Simulation summary

Ru(0001) surface, t_film = 17.2 Å; PET-OMat-S (machine-learned potential); surface energy: 2.45 J/m2
Pb5S4Se(11-20) surface in No. 166, t_film = 4.2 Å; PBEsol; ionization potential: 4.83 eV